Calculated properties

second transition state in the aqueous cleavage of the B-F bond of [B(OH)2F-F]⁻ by water, 3 further explicit waters, in pure water, dissociative path; at this point: B-O forms
functional: ωB97M-V/SMD//B3LYP-D4
central B atomic charge (IAO): 0.99 e
net atomic charge of the leaving F from IAO population analysis: -0.71 e
WBI(B–O, forming): 0.29